Computed values

Si4Ge3C (P-43m) was studied in PBEsol, where its longitudinal speed of sound in a polycrystal equals 6.766 km/s, its transverse speed of sound in a polycrystal equals 3.985 km/s and its elastic Debye temperature equals 497.9 K.